Calculated properties

Q: What does DFT (PBE) give for monoclinic ScGa2AlO6 (scandium gallium aluminum oxide) in Cm (+0.75% biaxial strain parallel to (100))?
A: The theoretical minimum direct band gap is 2.712 eV.